Calculated properties

MoI4 adsorbed on Si-terminated Mo3Si(110) precovered with 17.7 Si per nm², 1.35 nm² cell by rev-vdW-DF2 (remark: the surface itself rearranges; the search may have missed a lower arrangement of the layer) -> nearest surface Si distance from adsorbate Mo 2.50 angstrom, nearest surface Si distance from adsorbate I 2.63 angstrom, d_max(Mo-I) within the adsorbate 2.97 angstrom
Mo(C6H6) adsorbed on Mo/Si-terminated tetragonal MoSi2(110) by rev-vdW-DF2 -> nearest surface Si distance from adsorbate Mo 2.37 angstrom, shortest Mo(adsorbate)–Mo(surface) bond length 2.60 angstrom, d_max(Mo-C) within the adsorbate 2.33 angstrom, longest C-C bond length in the adsorbate 1.43 angstrom